Computed values

Formula, Symmetry, Case, Theory, Remark, Result
cubic yttrium sesquioxide, -, "silicon-vacancy pair (Si_{Y}–V_{O}), charge +1, on the Y site with 6 O at 2.25 to 2.33 Å, atom: Y with 5 O at 2.20 to 2.29 Å, 2.4 Å from the defect", r²SCAN ΔSCF, "such values missed their lab check, which had only other elements", "yttrium 3d core-electron binding energy minus its value at the same site in the defect-free lattice 0.37 eV; Y 3d BE shift referenced to the mean over Y sites in the pristine host 0.34 eV; Y 3d BE shift due to initial-state effects, relative to the same lattice site in the pristine bulk 0.58 eV; final-state relaxation contribution to the Y 3d BE shift from the perfect-lattice value at the same site -0.21 eV"
hafnium zirconate, Pc, "gallium-yttrium pair (Ga_{Hf}–Y_{Zr}), polar orthorhombic phase, Hf and Zr in alternate (001) planes, charge 0, atom: Y with 8 O at 2.17 to 3.00 Å, part of the defect", PBEsol ΔSCF on r²SCAN geometries, "such values missed their lab check, which had only other elements", Y 3d BE shift referenced to the yttrium-on-hafnium defect with charge -1 0.27 eV
monoclinic hafnium(IV) oxide, P2_1/c, "sulfur-yttrium pair (S_{O}–Y_{Hf}), charge +1, on the O site with 3 Hf at 2.04 to 2.14 Å, atom: Y with 6 O at 2.12 to 2.32 Å and 1 S at 2.71 Å, part of the defect", r²SCAN ΔSCF, "such values missed their lab check, which had only other elements", Y 3d BE shift referenced to the yttrium-on-hafnium defect with charge -1 0.80 eV; initial-state contribution to the Y 3d core-level shift relative to substitutional Y on the Hf site in charge state -1 0.88 eV; final-state contribution to the Y 3d core-level shift relative to Y on the Hf site in charge state -1 -0.08 eV
2H-aluminium nitride, -, "yttrium-nitrogen pair (Y_{Al}–N_{i}), charge +3, atom: Y with 6 N at 2.14 to 3.05 Å, part of the defect", HSE06 ΔSCF on r²SCAN geometries, "such values missed their lab check, which had only other elements; an unsure alignment", Y 3d BE shift referenced to the yttrium-on-aluminum defect with charge 0 1.98 eV
α-Al2O3, R-3c, "F on O's site next to Y on Al's site, charge -1, atom: Y with 6 O at 2.11 to 3.01 Å and 1 F at 2.14 Å, part of the defect", HSE06 ΔSCF on r²SCAN geometries, "such values missed their lab check, which had only other elements", Y 3d BE shift referenced to the yttrium-on-aluminum defect with charge 0 -1.26 eV
zircon-type hafnium(IV) silicate, -, "phosphorus-yttrium pair (P_{Si}–Y_{Hf}), charge 0, atom: Y with 8 O at 2.22 to 2.43 Å, part of the defect", PBEsol ΔSCF on r²SCAN geometries, "such values missed their lab check, which had only other elements", Y 3d BE shift referenced to the yttrium-on-hafnium defect with charge -1 0.47 eV